First-principles data

| formula | symmetry | case | functional | remark | result |
|---|---|---|---|---|---|
| scandium vanadium antimonide ScVSb | I4/mmm, no. 139 | - | HSE06 hybrid DFT | - | near-Fermi-level density of states (DOS, window half-width ≈ 0.2 eV) 0.629 states/eV per atom; G_VRH 58.55 GPa; E_VRH 150.0 GPa; single-crystal elastic constant C11 154.9 GPa; single-crystal elastic constant C12 92.50 GPa; single-crystal elastic constant C13 86.56 GPa |
| LaPtAuPb2 intermetallic | P4/nmm, no. 129 | - | WC | - | near-Fermi-level density of states (DOS, window half-width ≈ 0.2 eV) 0.439 states/eV per atom |
| Pd2CdIn5 | Amm2 | at 2 GPa | MGGAC | - | near-Fermi-level density of states (DOS, window half-width ≈ 0.2 eV) 0.292 states/eV per atom |
| Sc3VRu4 intermetallic | R-3m, no. 166 | +1.5% biaxial strain in the (0001) plane, other dimensions held | OFR2 | - | near-Fermi-level density of states (DOS, window half-width ≈ 0.2 eV) 0.623 states/eV per atom |
| B19 VPt | - | at 10 GPa | WC | - | near-Fermi-level density of states (DOS, window half-width ≈ 0.2 eV) 0.938 states/eV per atom; average Fermi velocity 3.273 10⁵ m/s |
| hafnium nitride Hf5N4 | I4/m, no. 87 | -3.6% biaxial strain in the (110) plane | DFT (PBEsol) | doubtful: the k-mesh, or the interpolation on it, may be too coarse | near-Fermi-level density of states (DOS, window half-width ≈ 0.2 eV) 0.390 states/eV per atom |
| Mn2Hg2SeTe3 | P3m1, no. 156 | - | r2SCAN meta-GGA | - | near-Fermi-level density of states (DOS, window half-width ≈ 0.2 eV) 0.040 states/eV per atom; electron spin polarization in an energy window around E_F 60.00 %; maximum spin magnetic moment on a single atom 4.449 μ_B |
| Mg2Sc2Ti intermetallic | I4/mmm, no. 139 | - | DFT (PBEsol) | - | near-Fermi-level density of states (DOS, window half-width ≈ 0.2 eV) 0.871 states/eV per atom |